Simulation summary

MACE-MPA-0 (machine-learned potential) run on PtGaGe in No. 216 finished: ΔEf = -0.5 eV/atom